First-principles data

Zn3S2Se [P63mc], Ga substituting for Zn (next to 3 S and 1 Se), 1 in 24 | PBEsol+D3(BJ) (remark: doubtful: it includes the strain energy of another functional's geometry) | ΔE_sub: 1.4 eV
Ga2PSb [I-42d, #122], substitutional As on the P site, on 1 of 10 sublattice sites | HSE06 (remark: doubtful: it includes the strain energy of another functional's geometry) | ΔE_sub: 0.0 eV
Mg9AgIn2 [P4/mmm, #123], substitutional Sn on the In site, on 1 of 8 sublattice sites | PET-OMAD-S (machine-learned potential) | ΔE_sub: -0.2 eV
BaGaAl [P4/nmm, #129], substitutional In on the Ga site, on 1 of 8 sublattice sites | r2SCAN | ΔE_sub: 0.2 eV
zinc-blende mercury(II) sulfide, substitutional Pt on the Hg site, on 1 of 16 sublattice sites | r2SCAN+rVV10 | ΔE_sub: 1.5 eV
In3Al5P8 [R3m, #160], substitutional Sb on the P site (site 1 of 8), on 1 of 24 sublattice sites | r2SCAN | ΔE_sub: 1.3 eV
rhombohedral barium bismuth oxide, substitutional Y on the Bi site (site 1 of 2), on 1 of 6 sublattice sites | PET-OMat-S (machine-learned potential) | ΔE_sub: -6.0 eV
Cd4ZnS4Te [R3m, #160], substitutional Cu on the Cd site (site 4 of 4), on 1 of 16 sublattice sites | r2SCAN+D4 | ΔE_sub: 1.4 eV
Sc2V2GeSi [P4mm], Ga substituting for Ge, 1 in 4 | r2SCAN | ΔE_sub: 0.9 eV
K2Zn3O4 [C2/c, #15], substitutional F on the O site (site 1 of 2), on 1 of 16 sublattice sites | LDA (remark: doubtful: it includes the strain energy of another functional's geometry) | ΔE_sub: 0.4 eV
Sn6GeSi9 [Cm, #8], substitutional Pb on the Si site (site 8 of 9), on 1 of 27 sublattice sites | r2SCAN | ΔE_sub: 0.3 eV
Hf2Ge [I4/mcm], Cu substituting for Ge, 1 in 8 | PBEsol | ΔE_sub: 2.0 eV